{"formula": "RbK3S2", "sg": "P-4m2", "xc": "PBEsol", "conduction-band effective mass [m_0]": 0.35}
{"formula": "Li4CaAs2", "sg": "R-3m", "xc": "r²SCAN", "conduction-band effective mass [m_0]": 0.42}